DFT results

SCAN+rVV10 predicts that tetragonal ordered Hg0.25Zn0.75Se (P-4m2, No. 115) has a ΔE_f of -0.60 eV atom⁻¹.
TASK gives AgH4WNSe4 (I-4) (on the lattice of AgH4WNS4) a median optical transition energy E_med of 4.384 eV.
SevenNet-l3i5 (machine-learned potential) gives rhombohedral Sr2CuO2I (R-3m, No. 166) a softest optical mode frequency at q = 0 (negative if unstable) of 54.51 1/cm.
DFT-HSE06 predicts that monoclinic OsRuRh8 intermetallic (P2/m, No. 10) (-3% biaxial strain in the (100) plane, other dimensions held) (remark: doubtful: the average over energy may be far from the value at the Fermi level itself, and can even change the other way) has a mean density of states in a window of roughly ±0.2 eV centred on E_F of 0.778 states/eV per atom.
DFT-r2SCAN gives orthorhombic ordered Li4Sn0.5Si0.5O4 (Amm2, No. 38) (remark: doubtful) a m_h* (harmonic average over directions) of 8.618 mₑ.
DFT-PBEsol predicts that monoclinic Co3CuNi4 intermetallic (Cm, No. 8) (+1.5% biaxial strain in the (001) plane) has a mean density of states in a window of roughly ±0.2 eV centred on E_F of 1.164 states/eV per atom, a spin polarization near the Fermi level of -71.77 %, a largest on-site spin moment of 1.740 μ_B, an E_strained − E_unstrained of 6.480 meV atom⁻¹ and an average of the two in-plane principal stresses (tension taken as positive) of 6.332 GPa.
WC gives VTi2SiC4 (P3m1) a mean density of states in a window of roughly ±0.2 eV centred on E_F of 0.452 states/eV per atom.
DFT-PBEsol predicts that tetragonal lithium barium niobium oxide Li2BaNb2O7 (I4/mmm, No. 139) has a calculated direct gap E_g,dir of 1.937 eV.
TASK gives triclinic C2H8ClN5O (P-1, No. 2) (-4.5% uniaxial strain along [001]) a calculated direct gap E_g,dir of 5.443 eV.
DD-r2SCANH gives rhombohedral COSe (R3m, No. 160) a calculated direct gap E_g,dir of 7.596 eV.
r2SCAN+SOC gives tetragonal ScPtCu2 intermetallic (P4/mmm, No. 123) a mean density of states in a window of roughly ±0.2 eV centred on E_F of 0.594 states/eV per atom.
DFT-PBEsol predicts that hexagonal Ca3Ag3SbP2 (P-6, No. 174) (remark: doubtful) has a static dielectric constant ε_0 of 33.1.
TASK predicts that orthorhombic beryllium magnesium telluride BeMg2Te3 (Cmc2_1, No. 36) has a strong optical absorption onset E_onset at 10 μm⁻¹ of 5.015 eV, a reflectivity R(λ = 589 nm) of 14.32 %, an index of refraction n for 589 nm light of 2.218, an optical extinction coefficient at a wavelength of 589 nm of 0.000 and an optical extinction coefficient at a wavelength of 193 nm of 2.206.
DFT-PBEsol predicts that Cs6AgAuS2 (P-6m2) has an average high-frequency dielectric constant of 4.139 and an isotropically averaged refractive index n(λ → ∞) of 2.034.
r2SCANh gives tetragonal samarium orthoarsenate (SmAsO4) (I4_1/a, No. 88) an atomic volume of 12.3 Å³/atom.
DFT-PBEsol gives monoclinic TaNi7 intermetallic (C2/m, No. 12) a net magnetic moment μ of 0.04 μB per atom.